Calculations on CH3I* → CH3* + I* on the Mo/N-terminated β-Mo2N(001) surface with harmonic transition-state theory on r2SCAN+rVV10//rev-vdW-DF2 (remark: the same calculation in rev-vdW-DF2 missed its lab check on barriers; may include the slab's own magnetism) yield a log10 of the forward rate constant in s⁻¹ at 200 °C of 12.7, a log10 of the forward rate constant in s⁻¹ at 300 °C of 12.8, a log10 of the forward rate constant in s⁻¹ at 400 °C of 12.8, a log10 of the site-normalized backward rate constant in s⁻¹ at unit coverages, 300 °C of -6.4 and a log10 of the reaction probability per incident gas molecule at 300 °C of 0.0.

With r2SCAN+rVV10, we obtain for pseudomorphic Ru on Pd(111) (remark: this method missed its lab check on wetting; the slab's magnetism may be an artefact) a wetting energy per atom for monolayer 1 (relative to unstrained bulk metal, negative if wetting is favorable) of 0.95 eV, a Δγ = (EML/sub − E_sub − N E_bulk)/A of 2.31 J m-2, a monolayer binding energy per adatom, relative to atoms in vacuum, for the first ML (> 0 if bound) of 5.72 eV and an E_buried − E_overlayer per film atom, for the first monolayer under the top substrate layer of -0.52 eV.